Calculated properties

compound & space group & method & remark & result & observed \\
\hline
BeO & P42/mnm & DFT-PBEsol & without LO-TO splitting & highest optical phonon frequency at Γ 967 cm⁻¹ & BeO (bromellite, P63mc): highest zone-centre phonon 1097 cm⁻¹ (Raman) \\
MgScS2I & I-4m2 & DFT-PBEsol & - & stiffness matrix element C13 47.71 GPa; stiffness matrix element C33 88.93 GPa; stiffness matrix element C44 14.41 GPa; Hill-averaged Poisson ratio 0.378; polycrystalline longitudinal elastic wave velocity vl 4.662 km/s; transverse sound velocity vt of the polycrystalline aggregate 2.066 km/s & - \\